Compound & Space group & Method & Remark & Result \\
\hline
B2 OsTi & - & r2SCAN + spin-orbit coupling & The undoped crystal's own electrons and holes change the coefficient by 10 μV/K or more up to 10²¹ per cm³ at 300 K, up to 10²¹ at 600 K and up to 10²¹ at 900 K, and the second set's often at heavier doping and lower temperature too. Those values hang on the overlap, and on giving electrons and holes the same relaxation time. HSE06 gives these bands no gap & undoped carriers of each sign (300 K) 2.2e+21 per cm³; undoped carriers of each sign (600 K) 2.2e+21 per cm³; undoped carriers of each sign (900 K) 2.3e+21 per cm³ \\
AgMg2InSe4 & I-42m & r2SCAN + spin-orbit coupling & - & undoped carriers of each sign (900 K) 1.8e+15 per cm³ \\
K$_4$ZnAs$_2$ & R$\bar{3}$m & HSE06 + spin-orbit coupling & - & undoped carriers of each sign (900 K) 2.5e+16 per cm³ \\
orthorhombic BaCaMgSb2 (barium calcium magnesium antimonide) & Cmc21 & HSE06 + spin-orbit coupling & - & undoped carriers of each sign (300 K) 2.5e+13 per cm³; undoped carriers of each sign (600 K) 3.7e+16 per cm³; undoped carriers of each sign (900 K) 5.9e+17 per cm³ \\
Mo$_3$Mg$_2$O$_8$ & No. 186 & HSE06 + spin-orbit coupling & - & undoped carriers of each sign (900 K) 1.8e+16 per cm³ \\
monoclinic Cu$_2$SiS$_3$ & - & HSE06 + spin-orbit coupling & - & undoped carriers of each sign (900 K) 3.2e+15 per cm³ \\
Ni$_4$Hf$_3$Sb$_4$ & No. 121 & r2SCAN + spin-orbit coupling & The undoped crystal's own electrons and holes change the coefficient by 10 μV/K or more up to 10¹⁸ per cm³ at 600 K and up to 10¹⁹ at 900 K, and the second set's often at heavier doping and lower temperature too. Those values, of which some even have their sign reversed, hang on the gap, and on giving electrons and holes the same relaxation time. HSE06 gives these bands a gap of 0.84 eV & undoped carriers of each sign (600 K) 1.5e+17 per cm³; undoped carriers of each sign (900 K) 3.7e+18 per cm³ \\
AgAlGeTe4 & I-4 & HSE06 + spin-orbit coupling & - & undoped carriers of each sign (600 K) 4e+15 per cm³; undoped carriers of each sign (900 K) 1.7e+17 per cm³ \\
AgCuB$_2$F$_8$ & No. 164 & r2SCAN + spin-orbit coupling & The undoped crystal's own electrons and holes change the coefficient by 10 μV/K or more up to 10¹⁹ per cm³ at 600 K and up to 10²⁰ at 900 K, and the second set's often at heavier doping and lower temperature too. Those values, of which some even have their sign reversed, hang on the gap, and on giving electrons and holes the same relaxation time. r2SCAN usually makes a gap too narrow. HSE06 gives these bands a gap of 3.28 eV; The holes are so heavy that they may hop rather than move in bands, which the calculation assumes & undoped carriers of each sign (900 K) 8.8e+17 per cm³ \\
CdNaAs & No. 62 & HSE06 + spin-orbit coupling & - & undoped carriers of each sign (300 K) 5.1e+16 per cm³; undoped carriers of each sign (600 K) 7.8e+17 per cm³; undoped carriers of each sign (900 K) 2.8e+18 per cm³ \\
HfZnSr$_2$S$_5$ & No. 36 & r2SCAN + spin-orbit coupling & - & undoped carriers of each sign (900 K) 2.8e+16 per cm³ \\
Sr$_3$Ba$_3$As$_4$P$_2$ & No. 189 & r2SCAN + spin-orbit coupling & The undoped crystal's own electrons and holes change the coefficient by 10 μV/K or more up to 10¹⁸ per cm³ at 600 K and up to 10¹⁹ at 900 K, and the second set's often at heavier doping and lower temperature too. Those values, of which some even have their sign reversed, hang on the gap, and on giving electrons and holes the same relaxation time. r2SCAN usually makes a gap too narrow. HSE06 gives these bands a gap of 0.87 eV & undoped carriers of each sign (300 K) 3e+14 per cm³; undoped carriers of each sign (600 K) 2.2e+17 per cm³; undoped carriers of each sign (900 K) 3.1e+18 per cm³ \\